crystal & symmetry & method & remark & K/μ & longitudinal elastic wave velocity (vl) [km/s] & S-wave velocity VS [km/s] & average sound velocity [km/s] & ΘD [K] & minimum phonon thermal conductivity [W/m-K] \\
\hline
In3TiSc4 & I4/mmm & r²SCAN & metallic, and in good metals electrons carry most of the heat & 2.07 & 4.79 & 2.60 & 2.90 & 308 & 0.71 \\